DFT results

## Ag₃(SeO₄)F (P-43m, No. 215), conduction-band electrons
r2SCAN with spin–orbit coupling results
remark: The undoped crystal's own electrons and holes change the coefficient by 10 μV/K or more up to 10¹⁸ per cm³ at 600 K and up to 10¹⁹ at 900 K, and the second set's often at heavier doping and lower temperature too. Those values hang on the gap, and on giving electrons and holes the same relaxation time. r2SCAN usually makes a gap too narrow. HSE06 gives these bands a gap of 1.97 eV
S (600 K, doping 1e+18 cm⁻³): -434 μV/K
S (600 K, doping 1e+19 cm⁻³): -253 μV/K
S (600 K, doping 1e+20 cm⁻³): -93 μV/K

## Zn3BeSe4 (I-42m), holes
HSE06 with spin–orbit coupling results
S (600 K, doping 1e+18 cm⁻³): 600 μV/K
S (600 K, doping 1e+19 cm⁻³): 403 μV/K
S (600 K, doping 1e+20 cm⁻³): 217 μV/K
S (600 K, doping 1e+21 cm⁻³): 86 μV/K

## KPrS2 (R-3m), electrons
r2SCAN with spin–orbit coupling results
S (600 K, doping 1e+18 cm⁻³): -628 μV/K
S (600 K, doping 1e+19 cm⁻³): -430 μV/K
S (600 K, doping 1e+20 cm⁻³): -238 μV/K
S (600 K, doping 1e+21 cm⁻³): -85 μV/K

## benitoite-type KMgP₃O₉, hole carriers
r2SCAN with spin–orbit coupling results
S (600 K, doping 1e+18 cm⁻³): 764 μV/K
S (600 K, doping 1e+19 cm⁻³): 565 μV/K
S (600 K, doping 1e+20 cm⁻³): 367 μV/K
S (600 K, doping 1e+21 cm⁻³): 169 μV/K

## Ge4Se3S (Pmn21), electrons
r2SCAN with spin–orbit coupling results
remark: The undoped crystal's own electrons and holes change the coefficient by 10 μV/K or more up to 10¹⁸ per cm³ at 900 K, and the second set's often at heavier doping and lower temperature too. Those values hang on the gap, and on giving electrons and holes the same relaxation time. r2SCAN usually makes a gap too narrow. HSE06 gives these bands a gap of 1.11 eV
S (600 K, doping 1e+18 cm⁻³): -632 μV/K
S (600 K, doping 1e+19 cm⁻³): -436 μV/K
S (600 K, doping 1e+20 cm⁻³): -252 μV/K
S (600 K, doping 1e+21 cm⁻³): -110 μV/K

## MgZnSe2 (P-4m2), electrons
r2SCAN with spin–orbit coupling results
S (600 K, doping 1e+18 cm⁻³): -362 μV/K
S (600 K, doping 1e+19 cm⁻³): -176 μV/K
S (600 K, doping 1e+20 cm⁻³): -55 μV/K

## BaPd2Se4 (P21/m), holes
r2SCAN with spin–orbit coupling results
remark: The undoped crystal's own electrons and holes change the coefficient by 10 μV/K or more up to 10¹⁸ per cm³ at 600 K and up to 10¹⁹ at 900 K, and the second set's often at heavier doping and lower temperature too. Those values, of which some even have their sign reversed, hang on the gap, and on giving electrons and holes the same relaxation time. r2SCAN usually makes a gap too narrow. HSE06 gives these bands a gap of 1.09 eV
S (600 K, doping 1e+18 cm⁻³): 544 μV/K
S (600 K, doping 1e+19 cm⁻³): 494 μV/K
S (600 K, doping 1e+20 cm⁻³): 304 μV/K
S (600 K, doping 1e+21 cm⁻³): 140 μV/K

## Ba3SrBi2O9 (P-3m1), electrons
r2SCAN with spin–orbit coupling results
remark: The undoped crystal's own electrons and holes change the coefficient by 10 μV/K or more up to 10¹⁹ per cm³ at 900 K, and the second set's often at heavier doping and lower temperature too. Those values hang on the gap, and on giving electrons and holes the same relaxation time. r2SCAN usually makes a gap too narrow
S (600 K, doping 1e+18 cm⁻³): -405 μV/K
S (600 K, doping 1e+19 cm⁻³): -222 μV/K
S (600 K, doping 1e+20 cm⁻³): -78 μV/K

## ordered CdTe₀.₇₅Se₀.₂₅ (R3m, No. 160), conduction-band electrons
r2SCAN with spin–orbit coupling results
remark: The undoped crystal's own electrons and holes change the coefficient by 10 μV/K or more up to 10¹⁸ per cm³ at 900 K, and the second set's often at heavier doping and lower temperature too. Those values hang on the gap, and on giving electrons and holes the same relaxation time. r2SCAN usually makes a gap too narrow. HSE06 gives these bands a gap of 0.91 eV
S (600 K, doping 1e+18 cm⁻³): -293 μV/K
S (600 K, doping 1e+19 cm⁻³): -128 μV/K
S (600 K, doping 1e+20 cm⁻³): -44 μV/K

## antifluorite rubidium sulphide, conduction-band electrons
r2SCAN with spin–orbit coupling results
S (600 K, doping 1e+18 cm⁻³): -452 μV/K
S (600 K, doping 1e+19 cm⁻³): -258 μV/K
S (600 K, doping 1e+20 cm⁻³): -96 μV/K

## anti-Ruddlesden-Popper Ba4Sb2O (I4/mmm), electrons
r2SCAN with spin–orbit coupling results
remark: The undoped crystal's own electrons and holes change the coefficient by 10 μV/K or more up to 10¹⁸ per cm³ at 900 K, and the second set's often at heavier doping and lower temperature too. Those values hang on the gap, and on giving electrons and holes the same relaxation time. r2SCAN usually makes a gap too narrow. HSE06 gives these bands a gap of 0.95 eV
S (600 K, doping 1e+18 cm⁻³): -427 μV/K
S (600 K, doping 1e+19 cm⁻³): -236 μV/K
S (600 K, doping 1e+20 cm⁻³): -88 μV/K

## Na₂Au (I4/mcm, No. 140), hole carriers
r2SCAN with spin–orbit coupling results
remark: The undoped crystal's own electrons and holes change the coefficient by 10 μV/K or more up to 10²¹ per cm³ at 300 K, up to 10²¹ at 600 K and up to 10²¹ at 900 K, and the second set's often at heavier doping and lower temperature too. Those values, of which some even have their sign reversed, hang on the overlap, and on giving electrons and holes the same relaxation time. r2SCAN can close a real gap
S (600 K, doping 1e+18 cm⁻³): -4 μV/K
S (600 K, doping 1e+19 cm⁻³): -4 μV/K
S (600 K, doping 1e+20 cm⁻³): -4 μV/K
S (600 K, doping 1e+21 cm⁻³): -4 μV/K

## La2GaN3 (C2/c), electrons
HSE06 with spin–orbit coupling results
S (600 K, doping 1e+18 cm⁻³): -642 μV/K
S (600 K, doping 1e+19 cm⁻³): -445 μV/K
S (600 K, doping 1e+20 cm⁻³): -256 μV/K
S (600 K, doping 1e+21 cm⁻³): -102 μV/K

## K2Si4O9 (P63/m), holes
r2SCAN with spin–orbit coupling results
S (600 K, doping 1e+18 cm⁻³): 767 μV/K
S (600 K, doping 1e+19 cm⁻³): 568 μV/K
S (600 K, doping 1e+20 cm⁻³): 370 μV/K
S (600 K, doping 1e+21 cm⁻³): 176 μV/K

## Ag₅(PO₄)Se (P4/nmm, No. 129), conduction-band electrons
r2SCAN with spin–orbit coupling results
remark: The undoped crystal's own electrons and holes change the coefficient by 10 μV/K or more up to 10¹⁸ per cm³ at 600 K and up to 10¹⁹ at 900 K, and the second set's often at heavier doping and lower temperature too. Those values hang on the gap, and on giving electrons and holes the same relaxation time. r2SCAN usually makes a gap too narrow. HSE06 gives these bands a gap of 1.34 eV
S (600 K, doping 1e+18 cm⁻³): -417 μV/K
S (600 K, doping 1e+19 cm⁻³): -239 μV/K
S (600 K, doping 1e+20 cm⁻³): -91 μV/K

## Bi2TeO6 (P21/c), electrons
HSE06 with spin–orbit coupling results
S (600 K, doping 1e+18 cm⁻³): -755 μV/K
S (600 K, doping 1e+19 cm⁻³): -557 μV/K
S (600 K, doping 1e+20 cm⁻³): -358 μV/K
S (600 K, doping 1e+21 cm⁻³): -161 μV/K